Calculated properties

amorphous InGaZnO4 of low density (5.24 g/cm³), O atom (bonded to 3 In at 2.15 to 2.17 Å), defect-free, quenched sample 7 by r2SCAN (remark: such values missed their lab check; a learned potential made the glass) => oxygen-17 quadrupolar coupling C_Q 4.98 MHz, quadrupolar asymmetry parameter η_Q 0.25